MoReS6 (space group P4/mmm, tetragonal), at 4 GPa | DFT (PBEsol) | volume: 23.7 Å³/atom